PbSn4Te5 (space group I4/mmm), (110) surface, 9.7 Å film
functional: SCAN
calculated E_g: 0.4 eV

BaHCl, slab cut parallel to the (100) plane, thickness t ≈ 9 Å
functional: LAK
EA: 1.0 eV

ZnHgCd2S4 (space group P3m1)
functional: DFT (PBEsol)
elastic stiffness coefficient c13: 46.48 GPa
elastic stiffness coefficient c33: 112.4 GPa
elastic stiffness coefficient c44: 16.21 GPa

WSeTe (space group P63mc), freestanding sheet, 1 monolayer
functional: DFT (PBE)
calculated E_g: 1.4 eV

C15 Laves phase Rh2Ba, neutral Ba-site vacancy, supercell size: 24 atoms
functional: r2SCAN meta-GGA
mean radial displacement of the defect's first coordination shell (positive outward): -0.148 Å
largest atomic shift in the host crystal: 0.152 Å

ZrHfSe3Te (space group P3m1), neutral Hf-on-Zr antisite, 24-atom cell, μ_i = μ_i(pure element)
functional: PET-OMAD-S (machine-learned potential)
remark: doubtful: it includes the strain energy of another functional's geometry
E_f: 0.1 eV

ordered Hf0.5Ti0.5H2 (space group R-3m)
functional: PET-MAD-S 1.6 (machine-learned potential)
ΔE_f: -0.5 eV per atom

W2NbS3Se3, neutral W-site vacancy (site 2 of 2) in a sheet, supercell size: 27 atoms
functional: r²SCAN+SOC
N(E) within ~0.4 eV of E_F: 0.414 states/eV per atom

ordered MoS0.5Se1.5 (space group P3m1), substitutional N on the S site, 1 out of 4
functional: PET-OMAD-S (machine-learned potential)
remark: doubtful: it includes the strain energy of another functional's geometry
ΔE_sub: 1.6 eV

As2SSeBrCl (space group Pm)
functional: PBE+D3(BJ)
average bond length from Br to its 2 closest atoms: 2.790 Å
average bond length from Cl to its 2 closest atoms: 2.673 Å

2H-SiC (space group P63mc), (10-10) surface, 13.3 Å film, hydrogen-capped
functional: HSE06@PBE
calculated E_g: 3.6 eV
experiment: bulk SiC (2H, P63mc): band gap 3.3 eV (indirect)

MgZnO2 (space group R-3m), (10-10) surface, 5.2 Å film
functional: HSE06@PBE
VBM depth below vacuum: 5.4 eV

CsCl, slab cut parallel to the (110) plane, thickness ~14 Å, I replacing the outermost Cl atoms
functional: DFT (PBE)
VBM depth below vacuum: 5.0 eV

InGaAl2Sb3As (space group Pm)
functional: DFT (PBEsol)
remark: doubtful: the gap is so narrow that the bands may be crossed or inverted
calculated E_g: 0.1 eV

Sn3SeTe2 (space group P-3m1), As substituting for Se, under -0.75% of biaxial strain in the (0001) plane ({111} on the underlying cubic axes), 1 in 4
functional: PET-OMat-S (machine-learned potential)
ΔE_sub: 0.8 eV

TaNI (space group P3m1), freestanding sheet, 2 layers thick
functional: vdW-DF-cx
remark: doubtful
work function: 3.5 eV